Computed values

We ran r²SCAN with HSE06 band edges on interstitial H (Hᵢ) in rhombohedral perovskite lanthanum aluminate (remark: further charges may be stable) and found that its transition level above valence band (+1/-1) is 4.20 eV and its transition level below conduction band (+1/-1) is 1.12 eV.
When the (101̄1) face of rhodium tin boride Rh₆Sn₄B (P6₃/mmc) (top layer Rh₃Sn₂, then Sn and, on the other side, top layer Rh₂Sn, then B) is calculated with r2SCAN, the mean surface energy is 1.56 J/m² and the mean tensile surface stress averaged over directions is 1.4 N/m.
We ran r²SCAN+rVV10 with HSE06 band edges on a missing Se atom (VSe) in erbium magnesium selenide Er₂MgSe₄ (Fd3̄m) (remark: further charges may be stable) and found that its zero phonon line (hole capture at charge +1) is 1.87 eV, its relaxation energy (hole capture at charge +1) is 1.12 eV, its emission peak if radiative (hole capture at charge +1) is 0.74 eV and its emission width at 300 K (hole capture at charge +1) is 0.58 eV.
When a missing Sr atom (VSr) in SrSnSi₃O₉ (P6̄c2) is calculated with r²SCAN with HSE06 band edges (remark: further charges may be stable), the emission width at 300 K (electron capture at charge -1) is 0.83 eV.
We ran DD-RSH-CAM on a Si atom occupying an Al lattice site (SiAl) in YAG (YAG) (site 24d at 0.38 0 0.25) (remark: further charges may be stable) and found that its transition level above valence band (+1/0) is 7.35 eV, its transition level below conduction band (+1/0) is 0.80 eV, its transition level above valence band (0/-1) is 8.14 eV and its transition level below conduction band (0/-1) is 0.01 eV.
When the (001) face of Co-Pd compound CoPd (Cmcm) (top layer CoPd, then CoPd) is calculated with r2SCAN, the work function is 4.7 eV.
We ran r²SCAN with HSE06 band edges on F on O's site in Sr2ZnSi2O7 (P-421m) (site 4e at 0.36 0.86 0.74) and found that its zero phonon line (hole capture at charge -1) is 4.45 eV, its relaxation energy (hole capture at charge -1) is 1.68 eV, its mean phonon energy (hole capture at charge -1) is 62 meV, its lower bound on the Huang Rhys factor (hole capture at charge -1) is 26.9, its classical barrier to nonradiative capture (hole capture at charge -1) is 1.15 eV and its emission peak if radiative (hole capture at charge -1) is 2.78 eV.
When a S atom occupying a F lattice site (SF) in rubidium palladium fluoride Rb₂PdF₆ (Fm3̄m) is calculated with r²SCAN with HSE06 band edges, the zero phonon line (hole capture at charge -1) is 4.15 eV, the relaxation energy (hole capture at charge -1) is 0.56 eV, the mean phonon energy (hole capture at charge -1) is 41 meV, the lower bound on the Huang Rhys factor (hole capture at charge -1) is 13.4, the classical barrier to nonradiative capture (hole capture at charge -1) is 5.83 eV and the emission peak if radiative (hole capture at charge -1) is 3.60 eV.